DFT results

PtCa2Te4O10Cl2 [No. 2]
functional: DFT-r2SCAN
number of electrons in occupied 3p states per Cl atom: 5.6
VBM-referenced center of mass of the occupied Cl 3p partial DOS: -2.12 eV
number of electrons in occupied 2p states per O atom: 5.0
VBM-referenced center of mass of the occupied O 2p partial DOS: -3.84 eV